| Crystal | Space group | System | Functional | Remark | Result |
|---|---|---|---|---|---|
| Zr5Pb3Sb | P6_3/mcm, hexagonal | - | PBEsol | - | DOS within ~0.4 eV of EF 0.504 states/eV per atom |
| In3Ga2As2Sb3 | F222, orthorhombic | Zn substituting for In (next to 4 As), 1 of 9 replaced | r2SCAN | - | substitution energy 0.58 eV |
| HfTiSe3Te | Pm, monoclinic | neutral missing Hf atom, 24 atoms per supercell | HSE06+D3(BJ) | doubtful: the cell, or its vacuum, may be too small for this result | DOS within ~0.4 eV of EF 0.243 states/eV per atom |
| Pb5CdS3Se3 | Pmm2, orthorhombic | N substituting for S (site 1 of 3), 1 of 6 replaced | r2SCAN | - | substitution energy 3.76 eV |
| MgYSc2Cu4 | R-3m, rhombohedral | neutral Y-on-Mg antisite, 32 atoms per supercell | HSE06 | - | DOS within ~0.4 eV of EF 0.512 states/eV per atom |
| (11-20)-oriented Ru3RhPt2 surface | P3m1, trigonal | 8.1 Å thick layer | PBEsol | - | surface energy per unit area 3.14 J/m^2 |
| (110)-oriented TiNiAl2 surface | P4/mmm, tetragonal | 4.0 Å thick layer | PBEsol | - | DOS within ~0.2 eV of EF 0.536 states/eV per atom; spin polarization near EF -11.08 %; max. atomic spin moment ms 0.650 μ_B |
| RuCoNi | C2/m | (100) surface, 20.9 Å film | HSE06 | - | DOS within ~0.2 eV of EF 0.346 states/eV per atom; spin polarization near EF -15.85 %; max. atomic spin moment ms 2.164 μ_B |